DFT results

- h-MgO in P63/mmc, no. 194, (0001) face, slab thickness = 8.5 Å: DFT (PBEsol) CBM depth below vacuum 2.33 eV [lab value: MgO (Fm-3m): electron affinity = 1.2 eV]
- trigonal Te in P3121, I substituting for Te, 1 in 27: r2SCAN+D3(BJ) (remark: doubtful: it includes the strain energy of another functional's geometry) ΔE_sub 0.20 eV
- Mg9Zn2CdO12 in C2/m, no. 12: LAK (remark: doubtful: it includes the strain energy of another functional's geometry) energy relative to the composition-weighted average of Mg3ZnO4 and Mg3CdO4 in their R-3m forms 13.60 meV per atom
- ordered Ge0.4Si0.6 in C2/m, no. 12, substitutional Sb on the Ge site (next to 4 Ge), 1 of 12 replaced: PBE+rVV10L calculated widest band gap in the vicinity of the Fermi level 0.339 eV, calculated energy gap between occupied and unoccupied states 0.000 eV
- perovskite KMgF3 in Pm-3m, neutral K vacancy, 40-atom cell: PBE+D3(BJ) (remark: doubtful) net spin magnetic moment per cell 0.000 Bohr magnetons, largest single-site spin moment (m_max) 0.000 Bohr magnetons
- ordered PtS0.25Se1.75 in Pm, no. 6, ultrathin sheet, thickness of 2 layers: PBE+D3(BJ) cleavage energy Ecl 0.69 J m-2
- B5N3As2 in R3m, no. 160, neutral antisite B on the As sublattice (site 2 of 2), supercell size: 40 atoms: rSCAN density of states N(E) averaged over approximately EF ± 0.4 eV 0.051 states/eV per atom
- Hf2CN in P4/mmm, no. 123: DFT (PBEsol) (remark: doubtful: it includes the strain energy of another functional's geometry) energy relative to the composition-weighted average of HfC and HfN in their Fm-3m forms -54.66 meV per atom
- 3C-SiC in F-43m, no. 216, substitutional Ga on the Si site, 1 of 27 replaced: r2SCAN+D3(BJ)-ATM (remark: doubtful: the moment doesn't fit the electron count, so bands are partly filled on this k-mesh) net spin magnetic moment per cell 0.778 Bohr magnetons, largest single-site spin moment (m_max) 0.055 Bohr magnetons
- K2PdF6 in Fm-3m, no. 225: DFT (PBEsol) effective mass of electrons 1.98 mₑ
- PtPdTe4 in P21/c, no. 14: SevenNet-l3i5 (machine-learned potential) (remark: without LO-TO splitting) top zone-centre optical mode 156 1/cm
- GeSi5 in I-4m2, no. 119, substitutional P on the Si site (site 3 of 3), 1 of 25 replaced: DFT (PBEsol) length of lattice vector a 3.859 Å, lattice constant c 16.43 Å, mean dopant-site bond length (CN = 4) 2.365 Å, change in average atomic volume -0.771 %